DFT results

GeSSe [Pmm2, no. 25] / r²SCAN+SOC (remark: The undoped crystal's own electrons and holes change the coefficient by 10 μV/K or more up to 10¹⁸ per cm³ at 300 K, up to 10¹⁹ at 600 K and up to 10²⁰ at 900 K, and the second set's often at heavier doping and lower temperature too. Those values, of which some even have their sign reversed, hang on the gap, and on giving electrons and holes the same relaxation time. r2SCAN usually makes a gap too narrow. HSE06 gives these bands a gap of 0.92 eV) / undoped conductivity over relaxation time (300 K) 0.0070 ×10¹⁸ per Ω m s / undoped conductivity over relaxation time (600 K) 0.37 ×10¹⁸ per Ω m s / undoped conductivity over relaxation time (900 K) 1.8 ×10¹⁸ per Ω m s